Q: What does r2SCAN give for I replacing Te (2-fold site) in Al5Sb3Te3 [Pm] (1 of 9 replaced)?
A: The cell length a is 4.351 Å, the b-axis length is 12.96 Å, the cell parameter along the c axis is 6.113 Å, the ⟨d⟩ from the doped site to its 2 NNs is 2.692 Å and the relative change in volume per atom is 0.834 %.

Task: estimate the r2SCAN result for Ta8Ag [I4/mmm].
Answer: cell length a 9.697 Å, cell parameter along the c axis 3.437 Å, density 15.99 g/cm^3, mean nearest-neighbour (NN) spacing 2.835 Å and separation of the closest pair of atoms 2.803 Å

Task: estimate the r2SCAN result for Co replacing Ge in Fe3Ge [Pm-3m] (1 of 8 replaced).
Answer: cell length a 3.650 Å, ⟨d⟩ from the doped site to its 12 NNs 2.571 Å and relative change in volume per atom -1.262 %

Q: What does r2SCAN give for Ag replacing In (site 1 of 3) in In5Sn3 [P4/mmm] (1 of 20 replaced)?
A: The cell length a is 3.502 Å, the cell parameter along the c axis is 17.27 Å, the ⟨d⟩ from the doped site to its 12 NNs is 3.246 Å and the relative change in volume per atom is -0.941 %.

Q: What does PBEsol give for a (100) film of CsAgBr2 (about 10 Å thick)?
A: The cell length a is 5.195 Å, the b-axis length is 10.13 Å, the mean nearest-neighbour (NN) spacing is 2.872 Å and the thickness between the outermost atoms is 8.120 Å.

Task: estimate the r2SCAN result for Nb3AuN [R-3m].
Answer: cell length a 6.001 Å and cell parameter along the c axis 7.338 Å

Task: estimate the r2SCAN result for Cd replacing Sb in SbSnPS6 [R3] (1 of 4 replaced).
Answer: cell length a 6.240 Å, cell parameter along the c axis 17.18 Å, ⟨d⟩ from the doped site to its 6 NNs 2.725 Å and relative change in volume per atom -1.604 %

Task: estimate the HSE06 result for Co replacing Mg in MgCN2 [R-3m] (1 of 16 replaced).
Answer: cell length a 3.273 Å, cell parameter along the c axis 14.09 Å, ⟨d⟩ from the doped site to its 6 NNs 2.189 Å and relative change in volume per atom -0.221 %

Task: estimate the r2SCAN result for Mo replacing vanadium in KVCl6 [F-43m] (1 of 4 replaced).
Answer: cell length a 9.713 Å, ⟨d⟩ from the doped site to its 6 NNs 2.322 Å and relative change in volume per atom 0.526 %

Q: What does r2SCAN give for HfTi4Zn5 [P4/mmm]?
A: The cell length a is 3.151 Å, the cell parameter along the c axis is 15.81 Å, the density is 7.373 g/cm^3, the mean nearest-neighbour (NN) spacing is 2.717 Å and the average distance from Ti to its 8 nearest neighbors is 2.706 Å.

Task: estimate the r2SCAN result for S replacing O (1-fold site) in BaTiV2O8 [P-3m1] (1 of 24 replaced).
Answer: cell length a 5.519 Å, cell parameter along the c axis 7.162 Å, average nearest-neighbor distance at the doped site 2.132 Å and relative change in volume per atom 1.133 %

Task: estimate the r2SCAN result for Cl replacing N (site 2 of 2) in Al8C3N4 [R-3m] (1 of 12 replaced).
Answer: cell length a 3.246 Å, cell parameter along the c axis 56.12 Å, ⟨d⟩ from the doped site to its 4 NNs 2.407 Å and relative change in volume per atom 3.443 %

Task: estimate the r2SCAN+D3(BJ) result for Au replacing Nb in 1T-NbS2 (1 of 9 replaced).
Answer: cell length a 3.419 Å, cell parameter along the c axis 5.785 Å, ⟨d⟩ from the doped site to its 6 NNs 2.442 Å and relative change in volume per atom 1.357 %

Q: What does r2SCAN give for Ca2Rh3As [R-3m]?
A: The cell length a is 5.524 Å and the cell parameter along the c axis is 11.92 Å.

Q: What does r2SCAN give for Pb replacing Nb in C15 NbCr2 [Fd-3m] (1 of 8 replaced)?
A: The cell length a is 6.928 Å, the ⟨d⟩ from the doped site to its 16 NNs is 2.908 Å and the relative change in volume per atom is 0.614 %.

Task: estimate the r2SCAN result for Bi replacing Si in β1-Ni3Si (1 of 8 replaced).
Answer: cell length a 3.508 Å, ⟨d⟩ from the doped site to its 12 NNs 2.592 Å and relative change in volume per atom 3.804 %

Task: estimate the r2SCAN result for O replacing N (site 2 of 2) in β-Ta2N (with 11.1% oxygen).
Answer: cell length a 5.289 Å, cell parameter along the c axis 4.961 Å, ⟨d⟩ from the doped site to its 6 NNs 2.173 Å and relative change in volume per atom 0.168 %

Q: What does HSE06+D3 give for SnS2 [R-3m]?
A: The cell length a is 3.648 Å, the cell parameter along the c axis is 54.93 Å, the density is 4.317 g/cm^3, the mean nearest-neighbour (NN) spacing is 2.557 Å and the average interlayer spacing is 6.104 Å.
Experimentally, it has a = 3.64, c = 53 Å (rhombohedral R-3m). Experimentally, SnS2 (berndtite, P-3m1) has a density of 4.5 g/cm³ (synthetic).

Q: What does r2SCAN give for Cd replacing Si in Fe5B2Si [I4/mcm] (1 of 4 replaced)?
A: The cell length a is 5.587 Å, the cell parameter along the c axis is 10.43 Å, the ⟨d⟩ from the doped site to its 10 NNs is 2.527 Å and the relative change in volume per atom is 3.273 %.

Q: What does r2SCAN give for ScZrRuCo [F-43m]?
A: The cell length a is 6.371 Å.

Task: estimate the r2SCAN result for Cs replacing Ba in BaAg2In2 [Cmme] (1 of 6 replaced).
Answer: cell length a 6.818 Å, b-axis length 6.844 Å, cell parameter along the c axis 11.72 Å, ⟨d⟩ from the doped site to its 16 NNs 3.813 Å and relative change in volume per atom 1.246 %

Q: What does r2SCAN give for In2Ga2PSb3 [Amm2]?
A: The cell length a is 4.345 Å, the b-axis length is 8.767 Å and the cell parameter along the c axis is 12.42 Å.

Task: estimate the r2SCAN result for LaCoSb2 [P4/nmm].
Answer: cell length a 4.429 Å, cell parameter along the c axis 10.08 Å, density 7.409 g/cm^3, mean nearest-neighbour (NN) spacing 2.875 Å and separation of the closest pair of atoms 2.550 Å

Task: estimate the r2SCAN result for Ni5GaSe8 [I-4m2].
Answer: cell length a 7.146 Å and cell parameter along the c axis 10.11 Å

Q: What does r2SCAN give for Ba replacing K in Rb3KCu2P2 [Pm] (1 of 6 replaced)?
A: The cell length a is 6.108 Å, the b-axis length is 5.862 Å, the cell parameter along the c axis is 6.651 Å, the ⟨d⟩ from the doped site to its 15 NNs is 3.712 Å and the relative change in volume per atom is -0.369 %.

Task: estimate the HSE06 result for LiCl [F-43m].
Answer: cell length a 5.480 Å, density 1.711 g/cm^3, mean nearest-neighbour (NN) spacing 2.373 Å and separation of the closest pair of atoms 2.373 Å
In experiments on LiCl (rock-salt, Fm-3m), the density is 2.07 g/cm³.

Task: estimate the r2SCAN result for Si replacing Nb in NbS [P3m1] (1 of 18 replaced).
Answer: cell length a 3.311 Å, cell parameter along the c axis 3.320 Å, ⟨d⟩ from the doped site to its 6 NNs 2.582 Å and relative change in volume per atom 0.796 %

Task: estimate the r2SCAN result for Fe replacing Mn in spinel MnO2 (1 of 8 replaced) (remark: not the ground state).
Answer: cell length a 8.018 Å, ⟨d⟩ from the doped site to its 6 NNs 1.884 Å and relative change in volume per atom -0.547 %

Task: estimate the r2SCAN result for Pb replacing Sb in Ti4AuSbN2 [P-6m2] (1 of 4 replaced).
Answer: cell length a 3.124 Å, cell parameter along the c axis 13.24 Å, ⟨d⟩ from the doped site to its 12 NNs 3.020 Å and relative change in volume per atom 0.524 %

Q: What does PBEsol give for Gd replacing Nb (12-fold site) in Nb5Se4 [I4/m] (1 of 15 replaced)?
A: The cell length a is 9.929 Å, the cell parameter along the c axis is 3.411 Å, the ⟨d⟩ from the doped site to its 12 NNs is 2.927 Å and the relative change in volume per atom is 1.698 %.

Q: What does r2SCAN give for Pb replacing Ga (site 2 of 2) in Ga3AlAs2Sb2 [C2] (1 of 12 replaced)?
A: The cell length a is 13.28 Å, the b-axis length is 5.970 Å, the cell parameter along the c axis is 5.961 Å, the ⟨d⟩ from the doped site to its 4 NNs is 2.839 Å and the relative change in volume per atom is 2.637 %.

Task: estimate the r2SCAN result for Br replacing P in TaP [I41md] (1 of 18 replaced).
Answer: cell length a 3.335 Å, cell parameter along the c axis 11.40 Å, ⟨d⟩ from the doped site to its 6 NNs 2.618 Å and relative change in volume per atom 0.588 %